Relaxed structures from a DFT study of the C vacancy at the C core of the Frank partial of vacancy type in SiC (P63mc)

They can include metastable forms and reference structures, such as a clean host or a free molecule. Learned potentials proposed many of the starting structures, and made any amorphous part.

The defect in the dipole's cell (C359Si360, charge +1, net moment 1 μB), relaxed in r2SCAN:
719
Lattice="15.9459 -19.0004 0.0069 16.0182 19.0004 0.1043 0 0 12.3107" pbc="T T T"
C 15.937 -9.075 0.035
Si 14.18 -8.371 0.029
Si 19.472 -8.428 0.049
C 10.734 -3.759 0.047
C 9.02 2.968 0.045
C 7.124 7.679 0.044
C 14.196 -6.491 0.057
C 19.48 -6.542 0.072
Si 15.983 -5.931 0.071
Si 21.236 -5.861 0.074
C 16.028 -4.06 0.106
C 21.252 -3.995 0.093
Si 17.793 -3.437 0.11
Si 12.563 -3.346 0.096
C 17.867 -1.564 0.149
Si 21.354 -0.913 0.148
C 14.288 3.409 0.141
C 19.486 3.421 0.148
Si 10.755 3.789 0.109
Si 21.245 3.987 0.143
Si 16.029 4.057 0.139
C 10.701 5.634 0.089
C 21.273 5.849 0.106
C 16.008 5.931 0.113
Si 12.466 6.391 0.099
Si 17.769 6.572 0.111
C 12.472 8.265 0.084
C 17.768 8.465 0.091
Si 10.663 8.695 0.072
Si 15.993 9.082 0.088
C 12.728 -1.519 0.154
Si 11.036 -0.852 0.196
Si 16.127 -0.938 0.158
C 11.124 0.935 0.208
C 16.118 0.928 0.182
Si 14.385 1.549 0.185
Si 19.532 1.55 0.214
C 21.269 0.916 0.298
Si 9.34 1.172 0.338
Si 6.444 0.323 1.339
C 25.259 0.46 1.349
C 4.565 -0.338 1.404
Si 0.805 0.327 1.448
C 16.791 -16.751 1.484
C 18.622 -14.197 1.526
C 13.234 -14.04 1.508
Si 15.032 -13.489 1.52
Si 20.408 -13.509 1.546
C 15.044 -11.572 1.547
C 9.73 -11.104 1.525
Si 13.287 -10.828 1.542
C 7.945 -8.394 1.511
Si 11.517 -8.161 1.547
C 6.177 -5.662 1.493
Si 7.979 -5.217 1.49
C 8.031 -3.27 1.456
C 2.654 -2.889 1.466
Si 4.491 -2.288 1.451
Si 24.226 -1.102 1.539
Si 27.188 0.531 1.485
C 6.36 2.339 1.472
Si 2.669 2.883 1.485
C 20.404 -11.582 1.57
Si 18.608 -10.993 1.563
C 18.599 -9.094 1.582
C 13.268 -8.937 1.561
C 23.925 -8.738 1.595
Si 16.831 -8.457 1.58
Si 22.118 -8.298 1.593
C 16.844 -6.567 1.607
C 22.118 -6.431 1.609
C 11.522 -6.279 1.568
Si 18.61 -5.935 1.615
Si 13.34 -5.837 1.599
Si 23.867 -5.706 1.599
C 18.644 -4.062 1.642
C 13.391 -3.983 1.646
C 23.844 -3.886 1.597
Si 20.395 -3.402 1.641
Si 9.888 -3.113 1.596
Si 25.498 -2.972 1.593
C 29.117 -2.929 1.571
C 30.906 -0.304 1.552
C 27.366 2.519 1.569
Si 29.188 3.025 1.584
Si 8.031 3.391 1.559
Si 23.875 3.797 1.578
C 8.022 5.273 1.579
C 23.931 5.644 1.592
C 13.368 5.843 1.644
Si 25.753 5.998 1.607
Si 9.777 6.122 1.616
Si 15.124 6.538 1.647
Si 20.413 6.506 1.642
C 9.798 7.998 1.611
Si 7.981 8.387 1.592
C 15.123 8.425 1.628
C 20.417 8.39 1.625
Si 23.993 8.715 1.615
Si 13.331 8.948 1.622
Si 18.656 9.079 1.627
C 13.322 10.847 1.604
C 18.646 10.981 1.612
Si 11.513 11.306 1.597
Si 22.208 11.416 1.612
Si 16.863 11.638 1.606
C 11.5 13.22 1.588
C 16.853 13.563 1.59
Si 13.222 14.093 1.582
Si 18.652 14.182 1.588
Si 14.98 16.758 1.565
Si 15.179 -3.421 1.652
C 15.26 -1.556 1.7
C 20.485 -1.542 1.681
C 10.21 -1.364 1.739
Si 13.528 -0.924 1.722
Si 18.726 -0.937 1.69
C 13.555 0.918 1.742
C 18.686 0.928 1.744
Si 16.949 1.562 1.721
C 11.67 3.318 1.673
C 16.889 3.438 1.683
C 22.089 3.358 1.686
Si 13.404 3.992 1.674
Si 18.637 4.055 1.683
C 18.638 5.931 1.653
Si 11.82 1.499 1.758
Si 22.163 1.513 1.876
Si 9.01 0.982 2.698
Si 24.478 1.273 2.834
C 7.337 -0.3 2.907
C 14.044 -16.692 3.014
Si 15.876 -16.097 3.026
Si 8.846 -7.866 3.05
C 8.832 -5.966 3.037
Si 5.332 -4.934 3.027
C 5.391 -2.963 3.002
Si 7.245 -2.451 2.984
C 1.742 -0.321 2.981
C 28.065 -0.269 3.047
Si 3.593 0.313 2.962
C 3.599 2.242 3.018
Si 5.409 2.926 3.036
C 15.916 -14.173 3.055
Si 17.714 -13.554 3.068
Si 12.382 -13.302 3.051
C 17.719 -11.636 3.095
C 12.384 -11.389 3.077
Si 15.944 -10.971 3.091
Si 21.265 -10.877 3.118
Si 10.637 -10.578 3.068
C 15.937 -9.075 3.112
C 21.253 -8.991 3.127
C 10.601 -8.687 3.08
Si 14.18 -8.372 3.106
Si 19.474 -8.431 3.127
Si 24.8 -8.034 3.136
C 14.197 -6.492 3.133
C 19.482 -6.544 3.149
C 24.802 -6.164 3.137
Si 15.983 -5.932 3.149
Si 10.665 -5.612 3.118
Si 26.524 -5.262 3.133
Si 22.991 -3.313 3.136
C 26.496 -3.333 3.129
Si 28.163 -2.33 3.104
C 23.152 -1.417 3.11
Si 29.966 0.357 3.084
C 8.926 2.862 3.097
C 24.696 3.091 3.096
Si 26.543 3.322 3.117
C 5.389 4.879 3.08
C 26.601 5.243 3.141
Si 7.121 5.761 3.126
Si 23.072 6.325 3.142
C 7.128 7.664 3.132
C 10.665 10.57 3.137
C 21.306 10.845 3.149
C 15.977 10.984 3.146
Si 14.177 11.557 3.14
Si 19.545 11.59 3.147
C 14.153 13.498 3.124
C 19.544 13.52 3.131
Si 15.935 14.191 3.123
C 15.914 16.122 3.106
Si 17.74 16.754 3.102
Si 21.237 -5.862 3.152
C 16.028 -4.06 3.183
C 21.252 -3.996 3.171
C 10.708 -3.755 3.183
Si 17.792 -3.437 3.187
Si 12.537 -3.345 3.193
C 17.863 -1.563 3.224
Si 16.122 -0.935 3.233
Si 21.355 -0.912 3.226
C 14.283 3.407 3.218
C 19.488 3.421 3.226
Si 10.698 3.745 3.179
Si 21.245 3.988 3.22
Si 16.025 4.056 3.216
C 10.675 5.606 3.162
C 21.273 5.849 3.183
C 16.005 5.929 3.19
Si 12.451 6.377 3.175
Si 17.767 6.57 3.187
C 23.076 8.199 3.152
C 12.467 8.255 3.161
C 17.767 8.463 3.167
Si 10.661 8.69 3.151
Si 21.321 8.952 3.159
Si 15.991 9.079 3.164
C 12.628 -1.51 3.278
Si 10.891 -0.867 3.339
C 10.844 0.899 3.258
C 16.107 0.93 3.26
Si 14.369 1.548 3.264
Si 19.533 1.551 3.292
C 21.27 0.917 3.376
Si 6.322 0.291 4.411
C 25.26 0.46 4.426
C 7.987 -3.359 4.53
C 2.636 -2.901 4.541
Si 4.461 -2.309 4.532
C 4.499 -0.353 4.505
Si 0.795 0.326 4.523
C 16.787 -16.752 4.56
C 18.62 -14.198 4.604
C 13.234 -14.04 4.585
Si 15.032 -13.49 4.598
Si 20.406 -13.511 4.625
C 15.044 -11.573 4.625
C 20.403 -11.585 4.648
C 9.73 -11.105 4.603
Si 18.608 -10.994 4.64
Si 13.287 -10.829 4.62
C 13.269 -8.938 4.639
C 7.944 -8.396 4.589
Si 11.518 -8.166 4.628
C 6.159 -5.69 4.572
Si 7.963 -5.261 4.558
C 29.115 -2.931 4.648
Si 24.227 -1.102 4.617
C 30.901 -0.305 4.628
Si 27.188 0.53 4.562
C 6.335 2.289 4.591
C 27.366 2.519 4.646
Si 2.665 2.882 4.563
Si 14.977 16.756 4.641
C 18.6 -9.095 4.66
C 23.927 -8.742 4.673
Si 16.831 -8.458 4.658
Si 22.12 -8.301 4.671
C 16.845 -6.568 4.683
C 22.12 -6.434 4.687
C 11.526 -6.287 4.652
Si 18.611 -5.936 4.691
Si 13.342 -5.842 4.676
Si 23.867 -5.706 4.676
C 18.645 -4.062 4.718
C 13.396 -3.989 4.72
C 23.845 -3.887 4.675
Si 15.178 -3.42 4.726
Si 20.395 -3.402 4.718
Si 9.801 -3.081 4.724
Si 25.499 -2.972 4.67
Si 29.188 3.024 4.661
Si 8.035 3.273 4.653
C 11.639 3.313 4.732
Si 23.875 3.797 4.656
Si 13.387 3.983 4.742
C 8.034 5.2 4.667
C 23.931 5.643 4.669
C 13.359 5.836 4.72
C 18.637 5.931 4.73
Si 25.753 5.997 4.685
Si 9.773 6.099 4.697
Si 15.118 6.534 4.723
Si 20.412 6.505 4.719
C 9.798 7.983 4.689
Si 7.984 8.381 4.671
C 15.121 8.421 4.705
C 20.417 8.389 4.701
Si 23.993 8.713 4.693
Si 13.329 8.944 4.698
Si 18.654 9.075 4.701
C 13.321 10.844 4.68
C 18.643 10.974 4.685
Si 11.513 11.304 4.674
Si 22.199 11.401 4.689
Si 16.86 11.633 4.682
C 11.499 13.219 4.665
C 16.846 13.557 4.665
Si 13.221 14.091 4.659
Si 18.642 14.171 4.666
C 15.253 -1.551 4.765
C 20.485 -1.542 4.758
Si 13.522 -0.915 4.789
Si 18.725 -0.936 4.765
C 13.477 0.927 4.78
C 18.685 0.929 4.819
Si 11.704 1.497 4.793
Si 16.947 1.563 4.793
C 16.888 3.438 4.757
C 22.09 3.358 4.764
Si 18.636 4.055 4.759
C 9.806 -1.228 4.975
Si 22.164 1.513 4.953
C 8.655 -0.377 5.476
C 7.261 -0.689 5.811
Si 24.478 1.273 5.911
Si 7.13 -2.619 6.035
Si 3.55 0.309 6.043
C 14.043 -16.693 6.092
Si 15.874 -16.098 6.104
C 15.915 -14.174 6.133
Si 17.712 -13.554 6.146
Si 12.382 -13.302 6.129
Si 10.637 -10.58 6.146
Si 8.848 -7.867 6.129
C 8.835 -5.967 6.114
Si 5.295 -4.984 6.106
C 5.313 -3.052 6.08
C 1.717 -0.326 6.061
C 28.064 -0.27 6.125
C 3.582 2.24 6.1
Si 5.391 2.925 6.12
C 17.719 -11.636 6.173
C 12.384 -11.39 6.154
Si 15.943 -10.971 6.169
Si 21.267 -10.882 6.194
C 15.938 -9.076 6.19
C 21.255 -8.995 6.205
C 10.601 -8.689 6.159
Si 14.181 -8.372 6.184
Si 19.475 -8.433 6.204
Si 24.801 -8.034 6.213
C 14.199 -6.493 6.211
C 19.483 -6.545 6.226
C 24.803 -6.164 6.214
Si 15.984 -5.932 6.225
Si 21.237 -5.862 6.228
Si 10.666 -5.598 6.189
Si 26.524 -5.263 6.211
C 21.253 -3.997 6.247
C 10.714 -3.73 6.247
Si 22.991 -3.313 6.213
C 26.495 -3.333 6.206
Si 28.162 -2.331 6.182
C 23.153 -1.417 6.187
Si 29.963 0.356 6.162
C 8.969 2.868 6.236
C 24.696 3.091 6.174
Si 26.543 3.321 6.195
C 5.382 4.876 6.158
C 26.601 5.243 6.219
C 10.684 5.607 6.246
Si 7.122 5.743 6.197
Si 23.072 6.324 6.22
C 7.13 7.651 6.203
C 23.076 8.199 6.23
C 12.468 8.255 6.24
C 17.767 8.462 6.244
Si 10.661 8.686 6.227
Si 21.32 8.948 6.239
Si 15.991 9.078 6.241
C 10.665 10.567 6.213
C 21.302 10.838 6.23
C 15.976 10.981 6.223
Si 14.176 11.554 6.217
Si 19.533 11.574 6.226
C 14.151 13.496 6.201
C 19.517 13.489 6.21
Si 15.931 14.187 6.201
C 15.907 16.117 6.184
Si 17.728 16.748 6.181
C 16.029 -4.059 6.257
Si 17.793 -3.436 6.262
Si 12.55 -3.349 6.263
C 17.861 -1.562 6.297
C 12.67 -1.518 6.332
Si 16.119 -0.934 6.302
Si 21.356 -0.912 6.301
C 16.089 0.931 6.319
Si 14.343 1.549 6.316
C 14.274 3.408 6.285
C 19.488 3.421 6.301
Si 10.725 3.755 6.272
Si 21.245 3.988 6.297
Si 16.02 4.055 6.288
C 21.273 5.849 6.261
C 16.003 5.928 6.266
Si 12.456 6.379 6.255
Si 17.766 6.569 6.264
Si 10.974 -0.874 6.429
C 11.004 0.909 6.403
Si 19.534 1.552 6.365
C 21.271 0.917 6.452
Si 9.211 1.057 6.541
Si 6.303 0.228 7.448
C 25.259 0.46 7.504
C 16.783 -16.753 7.64
C 6.164 -5.689 7.648
Si 7.973 -5.255 7.641
C 8.001 -3.351 7.598
C 2.624 -2.908 7.621
Si 4.446 -2.327 7.608
C 4.482 -0.367 7.552
Si 0.787 0.324 7.605
Si 27.187 0.53 7.641
C 6.343 2.279 7.642
Si 2.659 2.883 7.642
C 18.617 -14.198 7.682
C 13.234 -14.041 7.663
Si 15.031 -13.49 7.676
Si 20.403 -13.51 7.702
C 15.043 -11.572 7.703
C 20.402 -11.583 7.725
C 9.73 -11.107 7.681
Si 18.608 -10.993 7.718
Si 13.287 -10.829 7.697
C 18.6 -9.094 7.737
C 13.268 -8.936 7.716
C 23.926 -8.742 7.748
Si 16.832 -8.457 7.734
C 7.946 -8.395 7.668
Si 22.12 -8.3 7.748
Si 11.517 -8.16 7.704
C 11.524 -6.277 7.725
Si 25.498 -2.972 7.748
C 29.114 -2.932 7.727
Si 24.226 -1.102 7.694
C 30.896 -0.306 7.708
C 27.366 2.518 7.724
Si 29.188 3.024 7.74
Si 23.874 3.796 7.734
C 23.93 5.643 7.747
Si 7.983 8.382 7.744
C 11.499 13.218 7.743
C 16.841 13.553 7.745
Si 13.22 14.091 7.737
Si 18.635 14.165 7.745
Si 14.975 16.755 7.721
C 16.846 -6.568 7.759
C 22.119 -6.433 7.764
Si 18.612 -5.935 7.768
Si 13.344 -5.84 7.752
Si 23.867 -5.706 7.754
C 18.646 -4.062 7.793
C 13.4 -3.988 7.795
C 23.844 -3.886 7.752
Si 15.184 -3.421 7.802
Si 20.396 -3.402 7.794
Si 9.822 -3.035 7.787
C 15.269 -1.555 7.841
C 20.486 -1.542 7.832
Si 18.727 -0.936 7.838
Si 8.029 3.314 7.764
C 11.67 3.322 7.821
C 16.887 3.438 7.829
C 22.088 3.358 7.841
Si 13.406 3.993 7.823
Si 18.636 4.054 7.834
C 8.028 5.219 7.752
C 13.368 5.843 7.799
C 18.637 5.93 7.807
Si 25.752 5.996 7.763
Si 9.777 6.105 7.779
Si 15.124 6.538 7.801
Si 20.412 6.505 7.797
C 9.798 7.986 7.767
C 15.123 8.424 7.784
C 20.416 8.387 7.781
Si 23.994 8.714 7.772
Si 13.331 8.946 7.776
Si 18.654 9.073 7.782
C 13.322 10.845 7.758
C 18.641 10.971 7.768
Si 11.513 11.304 7.751
Si 22.201 11.401 7.769
Si 16.858 11.631 7.761
Si 13.544 -0.918 7.869
C 13.548 0.924 7.877
C 18.683 0.928 7.888
Si 11.814 1.51 7.919
Si 16.945 1.562 7.859
C 9.958 -1.198 7.995
Si 22.162 1.513 8.031
C 8.777 -0.122 8.231
C 7.34 -0.585 8.764
Si 24.477 1.273 8.99
Si 7.188 -2.536 9.088
C 1.723 -0.325 9.137
Si 3.561 0.308 9.117
C 14.042 -16.693 9.171
Si 15.873 -16.098 9.183
C 15.914 -14.174 9.211
Si 17.711 -13.553 9.224
Si 12.382 -13.302 9.206
C 12.384 -11.389 9.232
Si 15.943 -10.971 9.246
Si 10.637 -10.579 9.222
C 10.601 -8.689 9.234
Si 8.85 -7.862 9.209
C 8.838 -5.961 9.195
Si 5.315 -4.958 9.18
C 5.353 -3.008 9.15
C 28.064 -0.27 9.204
Si 29.964 0.356 9.243
C 3.587 2.239 9.173
Si 5.399 2.917 9.192
C 5.383 4.877 9.23
C 17.718 -11.635 9.25
Si 21.263 -10.874 9.269
C 15.938 -9.075 9.267
C 21.252 -8.989 9.282
Si 14.181 -8.372 9.261
Si 19.473 -8.43 9.282
Si 24.8 -8.033 9.289
C 14.201 -6.494 9.286
C 19.481 -6.543 9.305
C 24.802 -6.163 9.292
Si 15.986 -5.932 9.301
Si 21.236 -5.861 9.306
Si 10.667 -5.586 9.264
Si 26.524 -5.262 9.289
C 16.034 -4.061 9.333
C 21.252 -3.995 9.325
C 10.716 -3.718 9.315
Si 17.797 -3.438 9.339
Si 12.556 -3.343 9.339
Si 22.991 -3.313 9.291
C 26.495 -3.333 9.284
Si 28.162 -2.331 9.261
C 23.151 -1.416 9.265
C 8.99 2.871 9.317
C 24.696 3.091 9.252
Si 26.542 3.321 9.273
C 26.601 5.243 9.297
C 10.689 5.614 9.325
Si 7.113 5.766 9.274
C 21.272 5.849 9.339
C 16.009 5.931 9.344
Si 23.072 6.324 9.298
Si 12.461 6.383 9.334
Si 17.77 6.571 9.343
C 7.126 7.667 9.278
C 23.076 8.2 9.309
C 12.47 8.259 9.318
C 17.768 8.463 9.325
Si 10.662 8.691 9.305
Si 21.32 8.95 9.317
Si 15.993 9.08 9.32
C 10.665 10.57 9.291
C 21.304 10.842 9.31
C 15.976 10.983 9.303
Si 14.177 11.556 9.295
Si 19.539 11.582 9.303
C 14.151 13.497 9.28
C 19.531 13.504 9.286
Si 15.931 14.188 9.281
C 15.908 16.118 9.264
Si 17.729 16.749 9.262
C 17.874 -1.565 9.373
C 12.697 -1.515 9.413
Si 16.138 -0.936 9.378
Si 21.353 -0.913 9.38
C 16.125 0.929 9.4
Si 14.397 1.553 9.401
Si 19.529 1.55 9.442
C 14.293 3.412 9.364
C 19.485 3.421 9.379
Si 10.738 3.76 9.353
Si 21.244 3.987 9.375
Si 16.032 4.058 9.366
Si 10.994 -0.868 9.486
C 11.046 0.922 9.492
C 21.266 0.916 9.528
Si 9.232 1.04 9.635
Si 6.356 0.266 10.532
C 4.513 -0.35 10.619
C 25.259 0.46 10.582
C 16.787 -16.752 10.718
C 13.234 -14.04 10.741
C 7.946 -8.391 10.746
C 6.171 -5.675 10.725
Si 7.976 -5.231 10.717
C 8.009 -3.316 10.673
C 2.641 -2.898 10.697
Si 4.471 -2.305 10.682
Si 0.8 0.326 10.685
Si 27.187 0.53 10.719
C 6.359 2.305 10.719
Si 2.664 2.882 10.718
C 18.619 -14.197 10.758
Si 15.032 -13.49 10.754
Si 20.403 -13.506 10.776
C 15.044 -11.572 10.78
C 20.401 -11.58 10.8
C 9.73 -11.104 10.758
Si 18.607 -10.991 10.795
Si 13.288 -10.829 10.775
C 18.598 -9.093 10.815
C 13.27 -8.938 10.793
C 23.925 -8.736 10.826
Si 16.83 -8.456 10.813
Si 22.118 -8.297 10.826
Si 11.519 -8.164 10.777
C 16.844 -6.567 10.839
C 22.118 -6.431 10.842
C 11.529 -6.287 10.792
Si 18.61 -5.934 10.847
Si 13.346 -5.842 10.827
Si 23.867 -5.705 10.832
C 23.844 -3.886 10.83
Si 25.498 -2.972 10.826
C 29.116 -2.93 10.805
Si 24.225 -1.101 10.772
C 30.903 -0.305 10.787
C 27.366 2.519 10.802
Si 29.188 3.025 10.818
Si 8.046 3.355 10.822
Si 23.874 3.797 10.811
C 8.023 5.252 10.819
C 23.931 5.643 10.825
Si 25.752 5.998 10.84
C 9.797 7.996 10.844
Si 7.982 8.39 10.821
Si 23.994 8.717 10.849
C 13.322 10.848 10.837
C 18.644 10.977 10.846
Si 11.513 11.306 10.829
Si 22.205 11.411 10.845
Si 16.861 11.635 10.839
C 11.499 13.22 10.821
C 16.848 13.559 10.823
Si 13.221 14.092 10.816
Si 18.645 14.175 10.822
Si 14.978 16.757 10.8
C 18.644 -4.061 10.874
C 13.407 -3.992 10.867
Si 15.19 -3.422 10.878
Si 20.395 -3.402 10.873
Si 9.829 -3.017 10.858
C 15.294 -1.558 10.916
C 20.485 -1.542 10.914
Si 13.578 -0.916 10.934
Si 18.726 -0.937 10.921
C 13.595 0.927 10.947
Si 16.951 1.561 10.948
C 11.693 3.338 10.896
C 16.889 3.437 10.913
C 22.088 3.358 10.919
Si 13.421 4.001 10.901
Si 18.637 4.054 10.915
C 13.377 5.85 10.877
C 18.638 5.931 10.886
Si 9.779 6.118 10.854
Si 15.129 6.542 10.879
Si 20.413 6.506 10.876
C 15.126 8.427 10.862
C 20.417 8.39 10.86
Si 13.333 8.95 10.854
Si 18.656 9.077 10.86
C 18.687 0.927 10.974
Si 11.875 1.528 10.978
C 9.956 -1.173 11.051
Si 22.16 1.513 11.108
C 8.794 -0.05 11.334
C 7.335 -0.527 11.909
Si 24.477 1.273 12.067
C 14.044 -16.692 12.248
C 5.37 -2.991 12.23
Si 7.206 -2.493 12.172
C 1.747 -0.319 12.218
Si 3.602 0.316 12.198
C 3.597 2.246 12.249
Si 15.876 -16.097 12.261
C 15.916 -14.173 12.289
Si 17.714 -13.553 12.301
Si 12.381 -13.301 12.284
C 17.719 -11.635 12.328
C 12.384 -11.388 12.31
Si 15.944 -10.97 12.324
Si 21.261 -10.871 12.347
Si 10.637 -10.576 12.3
C 10.601 -8.684 12.312
Si 8.847 -7.856 12.286
C 8.835 -5.95 12.273
Si 10.674 -5.607 12.325
Si 5.323 -4.941 12.256
Si 28.162 -2.33 12.338
C 23.152 -1.417 12.343
C 28.065 -0.269 12.281
Si 29.967 0.357 12.32
Si 5.402 2.935 12.261
C 24.695 3.091 12.329
C 5.383 4.889 12.304
Si 7.11 5.784 12.345
C 15.917 16.122 12.342
Si 17.744 16.756 12.339
C 21.25 -8.986 12.36
Si 24.8 -8.032 12.368
C 24.802 -6.162 12.37
Si 26.524 -5.262 12.366
Si 22.991 -3.313 12.369
C 26.496 -3.332 12.362
Si 26.542 3.322 12.35
C 26.601 5.243 12.375
Si 23.072 6.325 12.375
C 23.076 8.2 12.385
Si 21.322 8.955 12.395
C 10.665 10.573 12.368
C 21.308 10.849 12.387
C 15.978 10.986 12.381
Si 14.178 11.558 12.374
Si 19.543 11.589 12.381
C 14.154 13.499 12.358
C 19.539 13.513 12.364
Si 15.936 14.192 12.358
